Computed values

[hybrid DFT (HSE06)] V4Co4Si3Ge (P-43m): formation enthalpy = -0.40 eV atom⁻¹
[DFT-PBEsol] VIrSi (F-43m, No. 216): formation enthalpy = -0.64 eV atom⁻¹
[DFT-PBEsol] Ba3SiSeS3O (R3m): formation enthalpy = -1.93 eV atom⁻¹
[DFT (LDA)] LiScSn2O6 (R3) (remark: doubtful: it includes the strain energy of another functional's geometry): formation enthalpy = -2.50 eV atom⁻¹
[hybrid DFT (HSE06)] Pd₂AuZn₃ (P4/mmm, No. 123): formation enthalpy = -0.56 eV atom⁻¹
[rev-vdW-DF2] Zr₃SSeTe₄ (P3m1, No. 156): formation enthalpy = -1.14 eV atom⁻¹
[hybrid DFT (HSE06)] LiSeSbS (Pm): formation enthalpy = -0.69 eV atom⁻¹
[DFT-PBEsol] Sb2CrO2S3 (I4/mmm): formation enthalpy = -0.70 eV atom⁻¹
[PET-OMat-S (machine-learned potential)] HfZr₃CN₃ (Pmm2, No. 25): formation enthalpy = -1.63 eV atom⁻¹
[DFT-PBEsol] SrNiTeO₆ (P312, No. 149): formation enthalpy = -1.54 eV atom⁻¹
[DFT (LDA)] Sr₄TiSnO₈ (C2/m, No. 12) (remark: doubtful: it includes the strain energy of another functional's geometry): formation enthalpy = -3.14 eV atom⁻¹
[hybrid DFT (HSE06)] NbMoGe₄ (C2/m, No. 12): formation enthalpy = -0.24 eV atom⁻¹
[DFT (r2SCAN)] CsKRbBiF₆ (R3, No. 146): formation enthalpy = -2.84 eV atom⁻¹
[rSCAN] CaCu₄In (F-43m, No. 216) (remark: doubtful: it includes the strain energy of another functional's geometry): formation enthalpy = -0.18 eV atom⁻¹
[PET-MAD-S 1.6 (machine-learned potential)] HfV₃C₂N₂ (Pmmm, No. 47): formation enthalpy = -0.99 eV atom⁻¹
[SevenNet-l3i5 (machine-learned potential)] Mg₂Pd₃Si (R-3m, No. 166): formation enthalpy = -0.71 eV atom⁻¹
[DFT-PBEsol] V₄Mn₂Ir₅Ru (I4/mmm, No. 139): formation enthalpy = -0.21 eV atom⁻¹
[SevenNet-l3i5 (machine-learned potential)] BiSO₃F (P2₁/m, No. 11): formation enthalpy = -1.51 eV atom⁻¹
[MACE-MPA-0 (machine-learned potential)] Sc5AlSb6 (R3): formation enthalpy = -0.55 eV atom⁻¹
[BEEF-vdW] Mg₂Pd₂Ga (Immm, No. 71): formation enthalpy = -0.59 eV atom⁻¹
[r2SCAN+rVV10] FeOsC₈O₈ (C2/m, No. 12): formation enthalpy = -0.70 eV atom⁻¹
[PET-OMat-S (machine-learned potential)] ScPtAg (I4mm): formation enthalpy = -0.74 eV atom⁻¹
[DFT-PBEsol] Ti₂NbBi (P4/mmm, No. 123): formation enthalpy = -0.19 eV atom⁻¹
[r2SCAN+D3(BJ)] HfMo₃S₆Te₂ (P3m1, No. 156): formation enthalpy = -0.95 eV atom⁻¹